formula & symmetry & system & method & remark & result \\
\hline
rock-salt SrO & Fm$\bar{3}$m & W$_\text{Sr}$, 1 out of 16 & PBEsol+SOC & - & total spin magnetic moment of the cell 1.94 μ_B; maximum site-projected spin moment 1.553 μ_B; highest atom-resolved orbital moment m$_L$ in absolute value 0.102 μ_B \\
LiNb3O8 & Cm & Pb substituting for Li, 1 in 4 & r²SCAN & doubtful: the moment doesn't fit the electron count, so bands are partly filled on this k-mesh & total spin magnetic moment of the cell 0.625 μ_B; maximum site-projected spin moment 0.111 μ_B \\